CaFe2O4-type strontium indium oxide | r2SCAN meta-GGA | formation energy per atom -2.24 eV/atom